Relaxed structures from a DFT study of these cases:
- a 2-atom Mo cluster on bare hexagonal La2O3(0001)
- a single Mo adatom on bare hexagonal La2O3(0001)
- a 3-atom Mo cluster on bare hexagonal La2O3(0001)
- a 4-atom Mo cluster on bare hexagonal La2O3(0001)
- a 5-atom Mo cluster on bare hexagonal La2O3(0001)
- a 6-atom Mo cluster on bare hexagonal La2O3(0001)

They can include metastable forms and reference structures, such as a clean host or a free molecule. Learned potentials proposed many of the starting structures, and made any amorphous part.

A slab (La36Mo3O54), relaxed in r2SCAN+rVV10 with the first 45 atoms held:
93
Lattice="11.7859 0 0 -5.893 10.2069 0 0 0 28.8" pbc="T T F"
O 1.963 1.133 2
O 5.892 1.133 2
O 9.821 1.133 2
O -0.001 4.536 2
O 3.928 4.536 2
O 7.856 4.536 2
O -1.965 7.938 2
O 1.963 7.938 2
O 5.892 7.938 2
La -0.001 2.267 2.603
La 3.928 2.267 2.603
La 7.856 2.267 2.603
La -1.965 5.67 2.603
La 1.963 5.67 2.603
La 5.892 5.67 2.603
La -3.93 9.072 2.603
La -0.001 9.072 2.603
La 3.928 9.072 2.603
O 3.928 -0.001 4.106
O 7.856 -0.001 4.106
O 11.785 -0.001 4.106
O 1.963 3.401 4.106
O 5.892 3.401 4.106
O 9.821 3.401 4.106
O -0.001 6.804 4.106
O 3.928 6.804 4.106
O 7.856 6.804 4.106
La 1.963 1.133 5.585
La 5.892 1.133 5.585
La 9.821 1.133 5.585
La -0.001 4.536 5.585
La 3.928 4.536 5.585
La 7.856 4.536 5.585
La -1.965 7.938 5.585
La 1.963 7.938 5.585
La 5.892 7.938 5.585
O -0.001 2.267 6.241
O 3.928 2.267 6.241
O 7.856 2.267 6.241
O -1.965 5.67 6.241
O 1.963 5.67 6.241
O 5.892 5.67 6.241
O -3.93 9.072 6.241
O -0.001 9.072 6.241
O 3.928 9.072 6.241
O 1.948 1.154 8.021
O 5.905 1.153 8.016
O 0.001 4.533 8.022
O 3.928 4.547 8.02
O 7.853 4.537 8.014
O 1.968 7.945 7.988
O 5.888 7.944 7.986
O 9.822 1.094 8.081
O -1.965 7.915 8.126
La -0.012 2.278 8.709
La 3.929 2.276 8.688
La 7.865 2.281 8.702
La -1.967 5.591 8.657
La 1.973 5.691 8.685
La 5.884 5.691 8.685
La 3.93 9.016 8.713
La -3.964 9.099 8.667
La 0.032 9.101 8.666
O 9.806 3.368 10.029
O 3.928 6.798 10.135
O 3.941 0.113 10.15
O 1.961 3.477 10.182
O 5.907 3.471 10.172
O 0.102 6.864 10.197
O 7.758 6.865 10.191
O 5.967 10.046 10.243
O 1.881 10.062 10.25
La -1.965 7.761 11.331
La 3.928 4.689 11.631
La 2.001 1.148 11.732
La 5.851 1.138 11.728
La 9.811 1.084 11.657
La 0.07 4.509 11.686
La 7.79 4.502 11.681
La 1.882 7.99 11.802
La 5.973 7.992 11.799
O -1.964 5.595 12.06
O -0.037 2.245 12.152
O 7.88 2.245 12.189
O 1.959 5.725 12.316
O 5.901 5.723 12.308
O 3.926 9.054 12.303
O 3.947 2.478 12.386
O -3.708 9.014 12.498
O -0.22 9.012 12.508
Mo -1.966 9.667 13.637
Mo 3.873 1.731 14.378
Mo -1.99 10.2 15.78

A slab (La36Mo3O54, net moment 2 μB), relaxed in PBEsol with the first 45 atoms held:
93
Lattice="11.7859 0 0 -5.893 10.2069 0 0 0 28.8" pbc="T T F"
O 1.963 1.133 2
O 5.892 1.133 2
O 9.821 1.133 2
O -0.001 4.536 2
O 3.928 4.536 2
O 7.856 4.536 2
O -1.965 7.938 2
O 1.963 7.938 2
O 5.892 7.938 2
La -0.001 2.267 2.603
La 3.928 2.267 2.603
La 7.856 2.267 2.603
La -1.965 5.67 2.603
La 1.963 5.67 2.603
La 5.892 5.67 2.603
La -3.93 9.072 2.603
La -0.001 9.072 2.603
La 3.928 9.072 2.603
O 3.928 -0.001 4.106
O 7.856 -0.001 4.106
O 11.785 -0.001 4.106
O 1.963 3.401 4.106
O 5.892 3.401 4.106
O 9.821 3.401 4.106
O -0.001 6.804 4.106
O 3.928 6.804 4.106
O 7.856 6.804 4.106
La 1.963 1.133 5.585
La 5.892 1.133 5.585
La 9.821 1.133 5.585
La -0.001 4.536 5.585
La 3.928 4.536 5.585
La 7.856 4.536 5.585
La -1.965 7.938 5.585
La 1.963 7.938 5.585
La 5.892 7.938 5.585
O -0.001 2.267 6.241
O 3.928 2.267 6.241
O 7.856 2.267 6.241
O -1.965 5.67 6.241
O 1.963 5.67 6.241
O 5.892 5.67 6.241
O -3.93 9.072 6.241
O -0.001 9.072 6.241
O 3.928 9.072 6.241
O 1.976 1.14 8.01
O 5.891 1.142 7.971
O 9.808 1.14 8.011
O -0.001 4.534 8.013
O 3.935 4.53 7.971
O 7.849 4.532 7.973
O -1.967 7.939 8.014
O 1.966 7.94 8.014
O 5.892 7.924 8.011
La 3.938 2.273 8.637
La 7.845 2.273 8.637
La -1.984 5.659 8.641
La 1.983 5.659 8.641
La 5.891 5.657 8.637
La 0 9.094 8.641
La -0.001 2.246 8.664
La -3.948 9.083 8.664
La 3.946 9.083 8.666
O 0.001 0.001 9.942
O 4.019 0.04 10.125
O 7.76 0.046 10.121
O 5.891 3.401 10.123
O 2.045 3.46 10.124
O 9.739 3.46 10.125
O 3.92 6.697 10.121
O 7.865 6.704 10.125
O 0.002 6.805 10.245
La 2.004 1.157 11.562
La 5.892 1.171 11.587
La 9.779 1.157 11.56
La -0.001 4.515 11.593
La 3.96 4.516 11.587
La 7.824 4.516 11.587
La -1.983 7.948 11.593
La 1.975 7.943 11.595
La 5.892 7.889 11.56
O -0.002 2.232 11.997
O -3.96 9.089 11.997
O 3.955 9.088 11.987
O 3.931 2.269 12.192
O 7.852 2.27 12.193
O 5.892 5.665 12.194
O -2.038 5.628 12.391
O 2.035 5.628 12.393
O 0 9.155 12.393
Mo -1.126 6.154 14.201
Mo 1.123 6.153 14.205
Mo -0.001 8.101 14.204

A slab (La36Mo3O54, net moment 2 μB), relaxed in rev-vdW-DF2 with the first 45 atoms held:
93
Lattice="11.7859 0 0 -5.893 10.2069 0 0 0 28.8" pbc="T T F"
O 1.963 1.133 2
O 5.892 1.133 2
O 9.821 1.133 2
O -0.001 4.536 2
O 3.928 4.536 2
O 7.856 4.536 2
O -1.965 7.938 2
O 1.963 7.938 2
O 5.892 7.938 2
La -0.001 2.267 2.603
La 3.928 2.267 2.603
La 7.856 2.267 2.603
La -1.965 5.67 2.603
La 1.963 5.67 2.603
La 5.892 5.67 2.603
La -3.93 9.072 2.603
La -0.001 9.072 2.603
La 3.928 9.072 2.603
O 3.928 -0.001 4.106
O 7.856 -0.001 4.106
O 11.785 -0.001 4.106
O 1.963 3.401 4.106
O 5.892 3.401 4.106
O 9.821 3.401 4.106
O -0.001 6.804 4.106
O 3.928 6.804 4.106
O 7.856 6.804 4.106
La 1.963 1.133 5.585
La 5.892 1.133 5.585
La 9.821 1.133 5.585
La -0.001 4.536 5.585
La 3.928 4.536 5.585
La 7.856 4.536 5.585
La -1.965 7.938 5.585
La 1.963 7.938 5.585
La 5.892 7.938 5.585
O -0.001 2.267 6.241
O 3.928 2.267 6.241
O 7.856 2.267 6.241
O -1.965 5.67 6.241
O 1.963 5.67 6.241
O 5.892 5.67 6.241
O -3.93 9.072 6.241
O -0.001 9.072 6.241
O 3.928 9.072 6.241
O 1.971 1.138 8.041
O 5.892 1.14 8.01
O 9.813 1.138 8.042
O -0.001 4.535 8.044
O 3.934 4.532 8.01
O 7.85 4.532 8.011
O -1.966 7.938 8.044
O 1.964 7.938 8.044
O 5.892 7.929 8.042
La -0.001 2.254 8.708
La 3.935 2.272 8.683
La 7.849 2.272 8.684
La -1.98 5.661 8.689
La 1.979 5.661 8.689
La 5.892 5.661 8.684
La -3.942 9.079 8.708
La -0.001 9.09 8.689
La 3.939 9.078 8.708
O 0.001 0 10.062
O 4.005 0.033 10.199
O 7.779 0.031 10.197
O 5.89 3.401 10.193
O 2.032 3.452 10.198
O 9.754 3.451 10.197
O 3.917 6.721 10.196
O 7.866 6.722 10.197
O -0.002 6.803 10.313
La 1.994 1.151 11.687
La 5.891 1.17 11.695
La 9.791 1.152 11.686
La -0.001 4.517 11.712
La 3.959 4.517 11.695
La 7.824 4.517 11.696
La -1.982 7.948 11.713
La 1.982 7.949 11.712
La 5.893 7.904 11.686
O -0.001 2.238 12.169
O -3.955 9.087 12.17
O 3.955 9.088 12.166
O 3.933 2.271 12.329
O 7.85 2.271 12.326
O 5.892 5.663 12.326
O -2.04 5.626 12.515
O 2.038 5.628 12.515
O 0 9.158 12.515
Mo -1.129 6.153 14.363
Mo 1.132 6.152 14.364
Mo 0 8.111 14.364

A slab (La36Mo3O54), relaxed in PBEsol with the first 45 atoms held:
93
Lattice="11.7859 0 0 -5.893 10.2069 0 0 0 28.8" pbc="T T F"
O 1.963 1.133 2
O 5.892 1.133 2
O 9.821 1.133 2
O -0.001 4.536 2
O 3.928 4.536 2
O 7.856 4.536 2
O -1.965 7.938 2
O 1.963 7.938 2
O 5.892 7.938 2
La -0.001 2.267 2.603
La 3.928 2.267 2.603
La 7.856 2.267 2.603
La -1.965 5.67 2.603
La 1.963 5.67 2.603
La 5.892 5.67 2.603
La -3.93 9.072 2.603
La -0.001 9.072 2.603
La 3.928 9.072 2.603
O 3.928 -0.001 4.106
O 7.856 -0.001 4.106
O 11.785 -0.001 4.106
O 1.963 3.401 4.106
O 5.892 3.401 4.106
O 9.821 3.401 4.106
O -0.001 6.804 4.106
O 3.928 6.804 4.106
O 7.856 6.804 4.106
La 1.963 1.133 5.585
La 5.892 1.133 5.585
La 9.821 1.133 5.585
La -0.001 4.536 5.585
La 3.928 4.536 5.585
La 7.856 4.536 5.585
La -1.965 7.938 5.585
La 1.963 7.938 5.585
La 5.892 7.938 5.585
O -0.001 2.267 6.241
O 3.928 2.267 6.241
O 7.856 2.267 6.241
O -1.965 5.67 6.241
O 1.963 5.67 6.241
O 5.892 5.67 6.241
O -3.93 9.072 6.241
O -0.001 9.072 6.241
O 3.928 9.072 6.241
O 1.948 1.159 7.987
O 5.907 1.158 7.986
O -0.001 4.54 8.002
O 3.928 4.549 7.983
O 7.856 4.539 8.001
O 1.97 7.947 7.961
O 5.886 7.947 7.961
O 9.82 1.081 8.051
O -1.966 7.905 8.073
La 3.928 2.277 8.638
La -1.966 5.592 8.633
La 1.98 5.695 8.649
La -3.952 9.099 8.63
La 0.02 9.099 8.631
La -0.015 2.277 8.668
La 7.87 2.277 8.668
La 5.877 5.695 8.65
La 3.929 9.008 8.677
O 9.82 3.328 9.956
O 3.928 0.137 10.055
O 1.958 3.488 10.131
O 5.899 3.485 10.13
O 3.929 6.778 10.056
O 0.111 6.902 10.161
O 7.746 6.899 10.16
O -5.771 10.045 10.197
O 1.837 10.047 10.2
La -1.966 7.724 11.315
La 2.043 1.138 11.626
La 5.813 1.137 11.625
La 9.819 1.101 11.592
La 0.092 4.488 11.595
La 7.764 4.486 11.596
La 3.927 4.699 11.564
La 1.861 8.005 11.71
La 5.992 8.004 11.709
O -1.966 5.543 11.941
O -0.017 2.242 12.106
O 7.872 2.243 12.111
O 1.956 5.729 12.228
O 5.901 5.729 12.227
O 3.926 9.065 12.171
O 3.928 2.499 12.366
O -3.703 9.03 12.462
O -0.23 9.03 12.467
Mo -1.967 9.654 13.462
Mo 3.927 1.723 14.381
Mo 3.92 0.059 15.663

A slab (La36Mo3O54), relaxed in rev-vdW-DF2 with the first 45 atoms held:
93
Lattice="11.7859 0 0 -5.893 10.2069 0 0 0 28.8" pbc="T T F"
O 1.963 1.133 2
O 5.892 1.133 2
O 9.821 1.133 2
O -0.001 4.536 2
O 3.928 4.536 2
O 7.856 4.536 2
O -1.965 7.938 2
O 1.963 7.938 2
O 5.892 7.938 2
La -0.001 2.267 2.603
La 3.928 2.267 2.603
La 7.856 2.267 2.603
La -1.965 5.67 2.603
La 1.963 5.67 2.603
La 5.892 5.67 2.603
La -3.93 9.072 2.603
La -0.001 9.072 2.603
La 3.928 9.072 2.603
O 3.928 -0.001 4.106
O 7.856 -0.001 4.106
O 11.785 -0.001 4.106
O 1.963 3.401 4.106
O 5.892 3.401 4.106
O 9.821 3.401 4.106
O -0.001 6.804 4.106
O 3.928 6.804 4.106
O 7.856 6.804 4.106
La 1.963 1.133 5.585
La 5.892 1.133 5.585
La 9.821 1.133 5.585
La -0.001 4.536 5.585
La 3.928 4.536 5.585
La 7.856 4.536 5.585
La -1.965 7.938 5.585
La 1.963 7.938 5.585
La 5.892 7.938 5.585
O -0.001 2.267 6.241
O 3.928 2.267 6.241
O 7.856 2.267 6.241
O -1.965 5.67 6.241
O 1.963 5.67 6.241
O 5.892 5.67 6.241
O -3.93 9.072 6.241
O -0.001 9.072 6.241
O 3.928 9.072 6.241
O 1.95 1.154 8.028
O 5.906 1.154 8.026
O 0.001 4.537 8.026
O 3.928 4.544 8.027
O 7.854 4.537 8.024
O 1.968 7.944 7.997
O 5.887 7.944 7.997
O 9.821 1.093 8.082
O -1.965 7.915 8.116
La -0.013 2.279 8.714
La 3.929 2.274 8.699
La 7.867 2.28 8.713
La -1.966 5.598 8.666
La 1.972 5.69 8.694
La 5.883 5.689 8.695
La 3.928 9.018 8.721
La -3.959 9.098 8.678
La 0.028 9.099 8.678
O 9.818 3.359 10.052
O 3.933 0.104 10.168
O 1.95 3.479 10.201
O 5.907 3.475 10.198
O 3.928 6.792 10.156
O 0.096 6.87 10.218
O 7.762 6.869 10.216
O 1.881 10.059 10.27
O 5.971 10.056 10.266
La -1.964 7.76 11.386
La 9.819 1.088 11.696
La 0.069 4.501 11.717
La 7.787 4.5 11.717
La 3.927 4.691 11.664
La 2.006 1.141 11.763
La 5.848 1.138 11.762
La 1.881 7.991 11.825
La 5.973 7.992 11.823
O -1.965 5.586 12.115
O -0.029 2.243 12.229
O 7.882 2.243 12.233
O 3.927 9.053 12.342
O 3.93 2.47 12.418
O 1.957 5.725 12.356
O 5.899 5.725 12.352
O -3.715 9.017 12.556
O -0.216 9.015 12.561
Mo -1.968 9.671 13.678
Mo 3.911 1.753 14.428
Mo 3.907 0.004 15.826

A slab (La36Mo4O54), relaxed in r2SCAN+rVV10 with the first 45 atoms held:
94
Lattice="11.7859 0 0 -5.893 10.2069 0 0 0 28.8" pbc="T T F"
O 1.963 1.133 2
O 5.892 1.133 2
O 9.821 1.133 2
O -0.001 4.536 2
O 3.928 4.536 2
O 7.856 4.536 2
O -1.965 7.938 2
O 1.963 7.938 2
O 5.892 7.938 2
La -0.001 2.267 2.603
La 3.928 2.267 2.603
La 7.856 2.267 2.603
La -1.965 5.67 2.603
La 1.963 5.67 2.603
La 5.892 5.67 2.603
La -3.93 9.072 2.603
La -0.001 9.072 2.603
La 3.928 9.072 2.603
O 3.928 -0.001 4.106
O 7.856 -0.001 4.106
O 11.785 -0.001 4.106
O 1.963 3.401 4.106
O 5.892 3.401 4.106
O 9.821 3.401 4.106
O -0.001 6.804 4.106
O 3.928 6.804 4.106
O 7.856 6.804 4.106
La 1.963 1.133 5.585
La 5.892 1.133 5.585
La 9.821 1.133 5.585
La -0.001 4.536 5.585
La 3.928 4.536 5.585
La 7.856 4.536 5.585
La -1.965 7.938 5.585
La 1.963 7.938 5.585
La 5.892 7.938 5.585
O -0.001 2.267 6.241
O 3.928 2.267 6.241
O 7.856 2.267 6.241
O -1.965 5.67 6.241
O 1.963 5.67 6.241
O 5.892 5.67 6.241
O -3.93 9.072 6.241
O -0.001 9.072 6.241
O 3.928 9.072 6.241
O 1.978 1.137 8.045
O 5.892 1.144 7.997
O 9.805 1.137 8.046
O 3.925 4.524 8.017
O 7.857 4.524 8.018
O -0.002 4.552 8.03
O -1.973 7.931 8.037
O 1.969 7.931 8.037
O 5.891 7.947 8.018
La 0 2.272 8.715
La 3.94 2.263 8.678
La 7.847 2.263 8.678
La -1.977 5.655 8.685
La 1.978 5.656 8.686
La 5.893 5.678 8.671
La -3.944 9.072 8.698
La 0 9.085 8.665
La 3.944 9.071 8.699
O 0.001 0.032 10.075
O 3.955 6.76 10.13
O 7.827 6.76 10.131
O -1.982 3.437 10.186
O 1.982 3.438 10.184
O 5.891 3.396 10.161
O -1.84 10.196 10.192
O 1.84 10.195 10.192
O -0.001 6.855 10.297
La 3.989 4.489 11.631
La 7.791 4.49 11.631
La -1.975 7.975 11.628
La 1.97 7.976 11.63
La 5.889 1.124 11.697
La 1.969 1.16 11.668
La 9.811 1.162 11.669
La 5.891 7.903 11.654
La -0.003 4.537 11.812
O -3.948 9.091 12.117
O 3.949 9.092 12.116
O 0.001 2.263 12.212
O 3.933 2.25 12.257
O 7.851 2.25 12.253
O 5.892 5.659 12.273
O -2.161 5.66 12.421
O 2.161 5.662 12.422
O -0.002 9.155 12.62
Mo -1.431 6.187 14.314
Mo 1.431 6.188 14.316
Mo -0.003 7.968 14.286
Mo 0.002 4.924 15.448

A slab (La36Mo4O54), relaxed in r2SCAN+rVV10 with the first 45 atoms held:
94
Lattice="11.7859 0 0 -5.893 10.2069 0 0 0 28.8" pbc="T T F"
O 1.963 1.133 2
O 5.892 1.133 2
O 9.821 1.133 2
O -0.001 4.536 2
O 3.928 4.536 2
O 7.856 4.536 2
O -1.965 7.938 2
O 1.963 7.938 2
O 5.892 7.938 2
La -0.001 2.267 2.603
La 3.928 2.267 2.603
La 7.856 2.267 2.603
La -1.965 5.67 2.603
La 1.963 5.67 2.603
La 5.892 5.67 2.603
La -3.93 9.072 2.603
La -0.001 9.072 2.603
La 3.928 9.072 2.603
O 3.928 -0.001 4.106
O 7.856 -0.001 4.106
O 11.785 -0.001 4.106
O 1.963 3.401 4.106
O 5.892 3.401 4.106
O 9.821 3.401 4.106
O -0.001 6.804 4.106
O 3.928 6.804 4.106
O 7.856 6.804 4.106
La 1.963 1.133 5.585
La 5.892 1.133 5.585
La 9.821 1.133 5.585
La -0.001 4.536 5.585
La 3.928 4.536 5.585
La 7.856 4.536 5.585
La -1.965 7.938 5.585
La 1.963 7.938 5.585
La 5.892 7.938 5.585
O -0.001 2.267 6.241
O 3.928 2.267 6.241
O 7.856 2.267 6.241
O -1.965 5.67 6.241
O 1.963 5.67 6.241
O 5.892 5.67 6.241
O -3.93 9.072 6.241
O -0.001 9.072 6.241
O 3.928 9.072 6.241
O 1.955 1.129 8.048
O 5.907 1.137 8.006
O 9.829 1.165 8.042
O 0.015 4.531 8.001
O 3.939 4.548 8.005
O 1.92 7.914 8.019
O 5.922 7.93 8.043
O -1.961 7.956 8.001
O 7.816 4.513 8.082
La 7.846 2.213 8.669
La 0.019 2.302 8.676
La 3.941 2.275 8.696
La -1.941 5.683 8.671
La 1.975 5.655 8.721
La 5.842 5.687 8.67
La 3.89 9.05 8.671
La -3.89 9.069 8.676
La -0.006 9.088 8.722
O 3.972 0.056 10.14
O 2.034 3.414 10.135
O 3.884 6.875 10.09
O 2.005 10.134 10.089
O -1.917 3.529 10.216
O -0.143 6.719 10.235
O -3.794 6.783 10.215
O 5.84 10.177 10.163
O 5.79 3.34 10.263
La 7.767 4.484 11.383
La 1.974 1.141 11.579
La 9.934 1.09 11.595
La 5.909 8.059 11.597
La 1.979 7.949 11.698
La 5.792 1.136 11.823
La -0.058 4.538 11.785
La 3.878 4.453 11.824
La -1.995 7.891 11.784
O 7.918 2.127 12.184
O 0.054 2.255 12.175
O 5.805 5.792 12.182
O -3.916 9.125 12.173
O -0.007 9.054 12.249
O 1.946 5.672 12.255
O 3.948 9.084 12.306
O 3.818 2.208 12.371
O -1.869 5.725 12.781
Mo 8.131 2.671 14.149
Mo 8.559 4.941 14.087
Mo 6.382 5.71 14.148
Mo 6.208 3.587 14.827

A slab (La36Mo4O54), relaxed in r2SCAN+rVV10 with the first 45 atoms held:
94
Lattice="11.7859 0 0 -5.893 10.2069 0 0 0 28.8" pbc="T T F"
O 1.963 1.133 2
O 5.892 1.133 2
O 9.821 1.133 2
O -0.001 4.536 2
O 3.928 4.536 2
O 7.856 4.536 2
O -1.965 7.938 2
O 1.963 7.938 2
O 5.892 7.938 2
La -0.001 2.267 2.603
La 3.928 2.267 2.603
La 7.856 2.267 2.603
La -1.965 5.67 2.603
La 1.963 5.67 2.603
La 5.892 5.67 2.603
La -3.93 9.072 2.603
La -0.001 9.072 2.603
La 3.928 9.072 2.603
O 3.928 -0.001 4.106
O 7.856 -0.001 4.106
O 11.785 -0.001 4.106
O 1.963 3.401 4.106
O 5.892 3.401 4.106
O 9.821 3.401 4.106
O -0.001 6.804 4.106
O 3.928 6.804 4.106
O 7.856 6.804 4.106
La 1.963 1.133 5.585
La 5.892 1.133 5.585
La 9.821 1.133 5.585
La -0.001 4.536 5.585
La 3.928 4.536 5.585
La 7.856 4.536 5.585
La -1.965 7.938 5.585
La 1.963 7.938 5.585
La 5.892 7.938 5.585
O -0.001 2.267 6.241
O 3.928 2.267 6.241
O 7.856 2.267 6.241
O -1.965 5.67 6.241
O 1.963 5.67 6.241
O 5.892 5.67 6.241
O -3.93 9.072 6.241
O -0.001 9.072 6.241
O 3.928 9.072 6.241
O 1.966 1.133 8.034
O 5.889 1.144 8.039
O 9.819 1.121 8.043
O 0.007 4.543 8.046
O 3.931 4.546 8.009
O 7.86 4.534 8.022
O -1.976 7.934 8.039
O 1.968 7.936 7.992
O 5.884 7.93 8.009
La 0.002 2.264 8.722
La 3.913 2.287 8.69
La 7.868 2.278 8.688
La -1.969 5.655 8.69
La 1.971 5.679 8.675
La 5.9 5.666 8.665
La -3.954 9.075 8.691
La 0.011 9.065 8.661
La 3.924 9.062 8.675
O -1.942 3.381 10.066
O 5.87 3.42 10.148
O 7.825 6.818 10.145
O 2.036 3.485 10.164
O 3.92 6.807 10.176
O 0.051 6.924 10.206
O 1.885 10.107 10.206
O 5.858 10.103 10.161
O -1.927 10.183 10.28
La 5.946 1.147 11.602
La 7.832 4.547 11.648
La 3.903 4.636 11.633
La -1.95 7.886 11.601
La 5.793 7.909 11.631
La 9.858 1.106 11.661
La 0.045 4.518 11.659
La 1.936 7.954 11.725
La 2.046 1.086 11.928
O 7.902 2.277 12.136
O -1.95 5.624 12.124
O 0.021 2.256 12.162
O 1.946 5.697 12.29
O 5.889 5.672 12.274
O 3.895 9.074 12.285
O 4.008 2.461 12.435
O -4.058 8.906 12.435
O 0.057 9.039 12.677
Mo -1.191 9.758 14.095
Mo 4.325 1.806 14.343
Mo -3.332 8.957 14.343
Mo 2.45 0.852 15.125

A slab (La36Mo4O54, net moment 2 μB), relaxed in r2SCAN+rVV10 with the first 45 atoms held:
94
Lattice="11.7859 0 0 -5.893 10.2069 0 0 0 28.8" pbc="T T F"
O 1.963 1.133 2
O 5.892 1.133 2
O 9.821 1.133 2
O -0.001 4.536 2
O 3.928 4.536 2
O 7.856 4.536 2
O -1.965 7.938 2
O 1.963 7.938 2
O 5.892 7.938 2
La -0.001 2.267 2.603
La 3.928 2.267 2.603
La 7.856 2.267 2.603
La -1.965 5.67 2.603
La 1.963 5.67 2.603
La 5.892 5.67 2.603
La -3.93 9.072 2.603
La -0.001 9.072 2.603
La 3.928 9.072 2.603
O 3.928 -0.001 4.106
O 7.856 -0.001 4.106
O 11.785 -0.001 4.106
O 1.963 3.401 4.106
O 5.892 3.401 4.106
O 9.821 3.401 4.106
O -0.001 6.804 4.106
O 3.928 6.804 4.106
O 7.856 6.804 4.106
La 1.963 1.133 5.585
La 5.892 1.133 5.585
La 9.821 1.133 5.585
La -0.001 4.536 5.585
La 3.928 4.536 5.585
La 7.856 4.536 5.585
La -1.965 7.938 5.585
La 1.963 7.938 5.585
La 5.892 7.938 5.585
O -0.001 2.267 6.241
O 3.928 2.267 6.241
O 7.856 2.267 6.241
O -1.965 5.67 6.241
O 1.963 5.67 6.241
O 5.892 5.67 6.241
O -3.93 9.072 6.241
O -0.001 9.072 6.241
O 3.928 9.072 6.241
O 7.895 4.547 7.97
O -0.025 4.585 7.995
O -2.002 7.9 7.995
O 1.997 7.923 8.006
O 5.899 7.95 7.995
O 1.983 1.125 8.093
O 9.824 1.108 8.051
O 3.905 4.512 8.065
O 5.88 1.167 8.153
La -0.007 2.321 8.705
La 3.88 2.292 8.718
La 7.913 2.334 8.652
La -1.976 5.666 8.714
La 1.931 5.672 8.696
La 5.917 5.671 8.675
La -3.934 9.038 8.715
La -0.019 9.002 8.665
La 3.945 9.04 8.685
O -1.934 3.42 10.072
O 1.754 3.559 10.088
O 6.104 3.55 10.168
O 7.672 6.728 10.208
O 4.094 6.759 10.235
O 0.018 6.997 10.213
O -1.87 9.901 10.205
O 5.878 10.147 10.227
O 1.956 10.054 10.257
La 5.961 1.161 11.284
La 9.909 1.006 11.646
O 3.844 2.257 11.601
La 3.845 4.634 11.599
La 0.002 4.511 11.717
La 7.85 4.558 11.707
La 1.866 1.02 11.75
La 5.879 7.825 11.777
La -1.922 8.022 11.809
La 1.921 8.025 11.824
O -0.036 2.233 12.246
O 8.034 2.236 12.244
O -1.948 5.705 12.175
O 1.923 5.745 12.231
O -3.978 8.984 12.298
O 3.958 9.005 12.342
O 5.84 5.567 12.729
O 0.005 9.21 12.7
Mo 4.292 2.216 13.734
Mo 7.099 2.196 14.093
Mo 5.686 4.035 14.191
Mo 5.655 0.42 14.258

A slab (La36Mo4O54), relaxed in r2SCAN+rVV10 with the first 45 atoms held:
94
Lattice="11.7859 0 0 -5.893 10.2069 0 0 0 28.8" pbc="T T F"
O 1.963 1.133 2
O 5.892 1.133 2
O 9.821 1.133 2
O -0.001 4.536 2
O 3.928 4.536 2
O 7.856 4.536 2
O -1.965 7.938 2
O 1.963 7.938 2
O 5.892 7.938 2
La -0.001 2.267 2.603
La 3.928 2.267 2.603
La 7.856 2.267 2.603
La -1.965 5.67 2.603
La 1.963 5.67 2.603
La 5.892 5.67 2.603
La -3.93 9.072 2.603
La -0.001 9.072 2.603
La 3.928 9.072 2.603
O 3.928 -0.001 4.106
O 7.856 -0.001 4.106
O 11.785 -0.001 4.106
O 1.963 3.401 4.106
O 5.892 3.401 4.106
O 9.821 3.401 4.106
O -0.001 6.804 4.106
O 3.928 6.804 4.106
O 7.856 6.804 4.106
La 1.963 1.133 5.585
La 5.892 1.133 5.585
La 9.821 1.133 5.585
La -0.001 4.536 5.585
La 3.928 4.536 5.585
La 7.856 4.536 5.585
La -1.965 7.938 5.585
La 1.963 7.938 5.585
La 5.892 7.938 5.585
O -0.001 2.267 6.241
O 3.928 2.267 6.241
O 7.856 2.267 6.241
O -1.965 5.67 6.241
O 1.963 5.67 6.241
O 5.892 5.67 6.241
O -3.93 9.072 6.241
O -0.001 9.072 6.241
O 3.928 9.072 6.241
O 1.965 1.142 8.039
O 5.89 1.132 8.038
O 9.822 1.122 8.046
O -0.003 4.535 8.02
O 3.923 4.546 8.009
O 7.848 4.543 8.046
O -1.957 7.935 8.039
O 1.97 7.929 8.009
O 5.889 7.936 7.994
La -0.013 2.28 8.689
La 3.94 2.288 8.691
La 7.853 2.265 8.725
La -1.96 5.652 8.69
La 1.955 5.665 8.664
La 5.884 5.679 8.676
La -3.938 9.067 8.66
La 0.024 9.072 8.691
La 3.931 9.06 8.676
O 1.987 3.416 10.145
O 9.808 3.394 10.062
O 0.024 6.817 10.144
O 5.814 3.486 10.162
O 3.937 6.81 10.176
O -3.979 6.918 10.214
O -5.82 10.106 10.214
O 1.998 10.096 10.162
O -2.012 10.179 10.279
La 1.91 1.147 11.602
La 0.019 4.547 11.649
La 3.95 4.635 11.631
La -1.981 7.885 11.603
La 2.061 7.908 11.631
La 9.79 1.099 11.663
La 7.811 4.525 11.663
La 5.919 7.954 11.731
La 5.813 1.088 11.923
O -0.048 2.277 12.137
O 7.837 2.256 12.144
O -1.981 5.624 12.137
O 1.965 5.671 12.27
O 5.909 5.698 12.293
O 3.961 9.072 12.293
O 3.846 2.461 12.431
O 0.126 8.905 12.43
O -3.983 9.041 12.683
Mo -2.733 9.763 14.099
Mo 3.538 1.812 14.341
Mo -0.591 8.962 14.34
Mo 5.418 0.86 15.115
